Computed values

At the PBEsol level, tetragonal CaCuSnO4 (space group I4mm) (at 6 GPa) shows an electronic density of states near the Fermi level (within about 0.2 eV) of 0.102 states/eV per atom. At the bond-order (force field) level, rhombohedral ordered CdSe0.5Te0.5 (space group R3m) (-1.2% biaxial strain in the (0001) plane) shows an E_strain of 1.715 meV atom⁻¹ and a direction-averaged in-plane stress σip (positive for tension) of -0.838 GPa. According to r2SCAN+D3(BJ), HfZrSn2S8 (space group Pm) (+1% biaxial strain in the (001) plane) has a theoretical energy band gap of 1.18 eV. According to PET-OMAD-S (machine-learned potential), rhombohedral Ga3B2P3Sb2 (space group R3m) has a volume of 19.2 Å3/atom.